DFT results

LDA predicts that O at the F position (OF) in silver tetrafluoroaurate (space group I4/mcm) (6.25% O-doped) has a net spin moment of the cell of 1.001 μB and a largest spin moment on one atom of 0.275 μB.